Formula; Space group; System; Theory; Remark; Result
Hf3Mn2Ag (110); P4/mmm; 8.8 Å thin film; PBEsol+DMFT; -; "largest lasting moment of a d shell in the paramagnet 1.289 μB; largest instantaneous moment of a d shell 2.299 μB; mass enhancement of the quasiparticles 1.735"
Ag5Al3 (100); C2/m; 13.9 Å thin film; HSE06; -; calculated band gap 0.00 eV
TaRu2In; P4/mmm; Tl substituting for In, 1 in 8; r2SCAN; -; "lattice constant a 3.186 Å; lattice constant c 6.362 Å; mean distance from the doped site to its 14 nearest neighbours 2.991 Å; change in volume per atom 0.380 %"
HfSnPtSe6; -; vanadium on the tin site in a sheet, sublattice concentration 1/4; HISS; doubtful: the cell isn't fully relaxed; "calculated widest gap near the Fermi level 1.301 eV; calculated gap between filled and empty levels 1.301 eV; net spin moment of the cell 1 μB; largest spin moment on one atom 1.188 μB"
plutonium oxybromide (PuOBr); P4/nmm; (100) face, 10.1 Å thin film; PBEsol+U; -; net moment 1.67 μB per atom
Zn3PBrI2; Pm; neutral iodine monovacancy (V_{I}) (2-fold site), 28-atom supercell, elemental reference states; SOGGA11; doubtful: it includes the strain energy of another functional's geometry; defect formation energy 1.75 eV
CsPbInCl6; P312; -; GW (G0W0 from r2SCAN); -; "calculated widest gap near the Fermi level 6.161 eV; calculated gap between filled and empty levels 6.161 eV"
weissbergite (thallium antimony sulfide); P-1; (001) face, 11.2 Å thin film; PET-MAD-S 1.6 (machine-learned potential); -; surface energy 0.16 J/m²
GaAl2AsSb2 (010); Cm; 4.2 Å thin film; WC; -; ionization potential 5.21 eV
Ti5VPd3; Fmm2; -; HSEsol; -; density of states within about 0.4 eV of the Fermi level 0.567 states/eV per atom
MgV2O2F8; C2/m; 2D sheet, layer count 2; r2SCAN+D3(BJ); -; ionization potential 10.22 eV
CuSn2Sb3; Cc; lead on the tin site (Pb_{Sn}) (site 2 of 2), sublattice concentration 1/12; r2SCAN; -; substitution energy 0.23 eV
Y2Sb; Pnma; (010) surface, 8.6 Å film; PBEsol; -; surface energy 1.11 J/m²
TiPtS3Se; Cm; neutral S vacancy (site 1 of 3), 36-atom cell, from the pure elements; r2SCAN+rVV10; -; defect formation energy 1.60 eV
Al2NP; Pmn2_1; -; r2SCAN; -; "lattice constant a 3.428 Å; lattice constant b 6.178 Å; lattice constant c 5.537 Å"
Sc5CoAg4 (101); P4/mmm; 9.6 Å thin film; PBEsol; -; "density of states within about 0.2 eV of the Fermi level 1.075 states/eV per atom; spin polarisation near the Fermi level 0.78 %; largest spin moment on one atom 0.213 μB"